Ag3PSe4 [Pmn21]
functional: r2SCAN
compression modulus: 42 GPa